First-principles data

r2SCAN run on AuY2 (space group Pnma), palladium substitutional on gold (Pd_Au), 1 of 8 replaced finished: density of states within about 0.4 eV of the Fermi level = 0.821 states/eV per atom
r²SCAN+rVV10 run on Ti5O9 (space group P-1), In substituting for Ti (site 1 of 6), 1 in 10 finished: density of states within about 0.4 eV of the Fermi level = 0.336 states/eV per atom, spin polarisation near the Fermi level = 59.88 %, net spin moment of the cell = 3 μB, largest spin moment on one atom = 0.430 μB
HSE06 run on γ-Rh2SrAs2 finished: density of states within about 0.4 eV of the Fermi level = 0.412 states/eV per atom
r2SCAN run on Al4Cu3AgTi4 (space group Amm2), neutral aluminum-on-titanium antisite (Al_Ti) (next to 1 Ag, 5 Al, 6 Cu and 4 Ti), 36-atom simulation cell finished: density of states within about 0.4 eV of the Fermi level = 0.543 states/eV per atom, spin polarisation near the Fermi level = 0.26 %, largest spin moment on one atom = 1.184 μB
HISS run on Ag3Pd (space group Pmmn), neutral silver vacancy (V_Ag) (site 1 of 2), 32-atom simulation cell finished: density of states within about 0.4 eV of the Fermi level = 0.193 states/eV per atom
rVV10 run on VHf3S2Se6 (space group Cm) finished: density of states within about 0.4 eV of the Fermi level = 0.376 states/eV per atom, spin polarisation near the Fermi level = 68.21 %, largest spin moment on one atom = 1.224 μB
r²SCAN+rVV10 run on Rh3Te8 (space group R-3), Br substituting for Te (4-fold site), 1 in 24 finished: density of states within about 0.4 eV of the Fermi level = 0.300 states/eV per atom
MS-PBEl run on Y3PtAuAgIn3 (space group P3) finished: density of states within about 0.4 eV of the Fermi level = 0.416 states/eV per atom
LDA run on AlCr (space group P4/nmm), neutral chromium vacancy (V_Cr), 32-atom simulation cell (remark: doubtful: the result may owe much to the strain of another method's geometry) finished: density of states within about 0.4 eV of the Fermi level = 0.699 states/eV per atom
r²SCAN+D3(BJ)-ATM+SOC run on Au3MgBa2Ge4 (space group P-4m2), silicon substitutional on germanium (Si_Ge) (site 1 of 3), 1 of 16 replaced finished: density of states within about 0.4 eV of the Fermi level = 0.354 states/eV per atom
PBEsol run on In3Pt2Ca3 (space group P31m), palladium substitutional on platinum (Pd_Pt), 1 of 6 replaced finished: density of states within about 0.4 eV of the Fermi level = 0.539 states/eV per atom
HSE06 run on Mo3VGe5Si3 (space group Pm), neutral silicon vacancy (Vac_Si) (next to 3 Ge, 4 Mo, 2 Si and 1 V), 24-atom simulation cell finished: density of states within about 0.4 eV of the Fermi level = 0.311 states/eV per atom